First-principles data

At the r2SCAN level, a Ga atom (neighbours O at 1.79, 1.83, 1.85 and 1.89 Å; nearest metal Ga at 2.90 Å; 4.58 Å from the defect) at an O vacancy holding one H (charge 0; as H on metal; the missing O was bonded to 1 Ga and 2 Zn; nearest metals Zn at 1.8 Å, Ga at 1.9 Å, Zn at 2.0 Å, Zn at 2.7 Å and Zn at 3.3 Å) in a-InGaZnO₄ (remark: not checked against measurements; a learned potential made the glass; it may ionize in a larger cell; this method's Ga and In couplings were 30 to 70% too small in two measured radicals; the isotropic part lacks core polarization; this form is never the stable one in HSE06) shows a ⁶⁹Ga isotropic HFC constant of 144 MHz, a smallest-magnitude principal value of the ⁶⁹Ga hyperfine tensor of 141 MHz, an intermediate-magnitude principal value of the ⁶⁹Ga hyperfine tensor of 141 MHz and a ⁶⁹Ga hyperfine coupling A_zz (largest-magnitude principal value) of 152 MHz.